Computed values

Calculations on Cs3AcPu2S6 in C2/m with r2SCAN+rVV10 yield a ⟨V_Bader⟩(Cs) of 37.3 Å^3, a ⟨V_Bader⟩(Ac) of 25.0 Å^3, a ⟨V_Bader⟩(Pu) of 21.2 Å^3 and a ⟨V_Bader⟩(S) of 33.4 Å^3. With r2SCAN meta-GGA, we obtain for π-Ni2Cr3N a ⟨V_Bader⟩(Cr) of 9.8 Å^3, a ⟨V_Bader⟩(Ni) of 13.0 Å^3 and a ⟨V_Bader⟩(N) of 9.1 Å^3. With r2SCAN meta-GGA, we obtain for Ca2SrF7 in Cm a ⟨V_Bader⟩(Sr) of 15.4 Å^3, a ⟨V_Bader⟩(Ca) of 11.6 Å^3 and a ⟨V_Bader⟩(F) of 13.5 Å^3. With r2SCAN meta-GGA, we obtain for SnZn5Ag7 in Imm2 a ⟨V_Bader⟩(Ag) of 18.2 Å^3, a ⟨V_Bader⟩(Zn) of 13.6 Å^3 and a ⟨V_Bader⟩(Sn) of 24.6 Å^3. Calculations on AgLaSe2 in R-3m with r2SCAN+rVV10 yield a ⟨V_Bader⟩(Ag) of 20.5 Å^3, a ⟨V_Bader⟩(La) of 21.6 Å^3 and a ⟨V_Bader⟩(Se) of 30.1 Å^3. With r2SCAN meta-GGA, we obtain for CuPd2Hf in P4/mmm a ⟨V_Bader⟩(Hf) of 12.7 Å^3, a ⟨V_Bader⟩(Pd) of 18.5 Å^3 and a ⟨V_Bader⟩(Cu) of 12.8 Å^3. With r2SCAN meta-GGA, we obtain for Ni2LaP2 in P4/nmm a ⟨V_Bader⟩(La) of 19.1 Å^3, a ⟨V_Bader⟩(Ni) of 12.0 Å^3 and a ⟨V_Bader⟩(P) of 17.0 Å^3. Calculations on AlPSe3 in C2/m with r2SCAN+rVV10 yield a ⟨V_Bader⟩(Al) of 6.0 Å^3, a ⟨V_Bader⟩(P) of 23.5 Å^3 and a ⟨V_Bader⟩(Se) of 32.9 Å^3. Calculations on ordered MgIn0.8Al0.2 in P4/mmm with r2SCAN meta-GGA yield a ⟨V_Bader⟩(Mg) of 7.6 Å^3, a ⟨V_Bader⟩(In) of 37.3 Å^3 and a ⟨V_Bader⟩(Al) of 33.1 Å^3. With r2SCAN meta-GGA, we obtain for Sr3CaZn8 in R3m a ⟨V_Bader⟩(Sr) of 19.6 Å^3, a ⟨V_Bader⟩(Ca) of 15.2 Å^3 and a ⟨V_Bader⟩(Zn) of 23.2 Å^3. With r2SCAN meta-GGA, we obtain for PtPd4Fe4 in I4/mmm a ⟨V_Bader⟩(Fe) of 11.4 Å^3, a ⟨V_Bader⟩(Pd) of 15.5 Å^3 and a ⟨V_Bader⟩(Pt) of 17.9 Å^3. Calculations on AuIr5Sc6 in Cmmm with r2SCAN meta-GGA yield a ⟨V_Bader⟩(Sc) of 9.7 Å^3, a ⟨V_Bader⟩(Ir) of 24.5 Å^3 and a ⟨V_Bader⟩(Au) of 23.5 Å^3. Calculations on Sc2Pt4ZnSi3 in P-4m2 with r2SCAN meta-GGA yield a ⟨V_Bader⟩(Sc) of 11.5 Å^3, a ⟨V_Bader⟩(Pt) of 23.5 Å^3, a ⟨V_Bader⟩(Zn) of 11.9 Å^3 and a ⟨V_Bader⟩(Si) of 11.7 Å^3. With r2SCAN+rVV10, we obtain for SrNaRbCl4 in P21/m a ⟨V_Bader⟩(Rb) of 27.9 Å^3, a ⟨V_Bader⟩(Na) of 9.9 Å^3, a ⟨V_Bader⟩(Sr) of 19.3 Å^3 and a ⟨V_Bader⟩(Cl) of 36.0 Å^3. With r2SCAN meta-GGA, we obtain for IrRuCo in Imm2 a ⟨V_Bader⟩(Co) of 9.9 Å^3, a ⟨V_Bader⟩(Ru) of 13.3 Å^3 and a ⟨V_Bader⟩(Ir) of 15.4 Å^3. With r2SCAN meta-GGA, we obtain for Ca2Au3Al4Si2 in Cmmm a ⟨V_Bader⟩(Ca) of 13.9 Å^3, a ⟨V_Bader⟩(Au) of 35.6 Å^3, a ⟨V_Bader⟩(Al) of 8.2 Å^3 and a ⟨V_Bader⟩(Si) of 23.6 Å^3. With r2SCAN+rVV10, we obtain for Ag2TlAsSe4 in I222 a ⟨V_Bader⟩(Tl) of 28.6 Å^3, a ⟨V_Bader⟩(Ag) of 21.9 Å^3, a ⟨V_Bader⟩(As) of 17.4 Å^3 and a ⟨V_Bader⟩(Se) of 29.2 Å^3. Calculations on SnTi4SbN2 in P-6m2 with r2SCAN meta-GGA yield a ⟨V_Bader⟩(Ti) of 9.9 Å^3, a ⟨V_Bader⟩(Sn) of 26.5 Å^3, a ⟨V_Bader⟩(Sb) of 25.4 Å^3 and a ⟨V_Bader⟩(N) of 12.3 Å^3. With r2SCAN+U, we obtain for V2P5O16 in P2/c a ⟨V_Bader⟩(V) of 7.2 Å^3, a ⟨V_Bader⟩(P) of 2.8 Å^3 and a ⟨V_Bader⟩(O) of 16.0 Å^3. Calculations on C5H9NO3S in P212121 with r2SCAN+rVV10 yield a ⟨V_Bader⟩(C) of 6.9 Å^3, a ⟨V_Bader⟩(H) of 5.0 Å^3, a ⟨V_Bader⟩(O) of 16.8 Å^3, a ⟨V_Bader⟩(N) of 13.2 Å^3 and a ⟨V_Bader⟩(S) of 25.8 Å^3. With r2SCAN meta-GGA, we obtain for In4Au2Ca3 in C2/m a ⟨V_Bader⟩(Ca) of 14.8 Å^3, a ⟨V_Bader⟩(Au) of 33.2 Å^3 and a ⟨V_Bader⟩(In) of 29.1 Å^3. With r2SCAN meta-GGA, we obtain for Co6ScGe4 in P-6m2 a ⟨V_Bader⟩(Sc) of 11.0 Å^3, a ⟨V_Bader⟩(Co) of 12.0 Å^3 and a ⟨V_Bader⟩(Ge) of 14.7 Å^3. With r2SCAN+U, we obtain for Cu2Y4SrBaO10 in Pmc21 a ⟨V_Bader⟩(Ba) of 22.6 Å^3, a ⟨V_Bader⟩(Sr) of 17.7 Å^3, a ⟨V_Bader⟩(Y) of 11.9 Å^3, a ⟨V_Bader⟩(Cu) of 9.8 Å^3 and a ⟨V_Bader⟩(O) of 13.5 Å^3. Calculations on TaIBr3 in Immm with r2SCAN+rVV10 yield a ⟨V_Bader⟩(Ta) of 13.8 Å^3, a ⟨V_Bader⟩(I) of 40.1 Å^3 and a ⟨V_Bader⟩(Br) of 33.6 Å^3.